Calculated properties

Mn3N2 (space group R-3c), (0001) surface, 9.1 Å film; r2SCAN+rVV10; net moment: 1.67 μB per atom
orthorhombic Ru$_{5}$Ir$_{6}$Co (space group Immm, #71); GGA-PBEsol; net moment: 0.04 μB per atom
hexagonal GdAuSn (space group P6$_{3}$mc, #186), (10$\bar{1}$0) facet, d$_{slab}$ = 12.1 Å; HISS; net moment: 2.43 μB per atom
ordered Hf$_{0.5}$Zr$_{0.5}$Ag, (110) slab, thickness ≈ 7 Å, Ti substituted for the outermost Zr; GGA-PBEsol; net moment: 0.26 μB per atom
EuPtGe (space group P213), (001) surface, 12.9 Å film; HISS; net moment: 2.37 μB per atom
Cs2RbMnO4 (space group Imm2), (100) surface, 12.5 Å film; GGA-PBEsol; net moment: 0.25 μB per atom
orthorhombic Co$_{5}$PdNi$_{6}$ (space group Cmmm, #65); GGA-PBEsol; net moment: 1.07 μB per atom
tetragonal Mn$_{2}$GaGe (space group I4mm, #107); HSE06 hybrid DFT; net moment: 1.84 μB per atom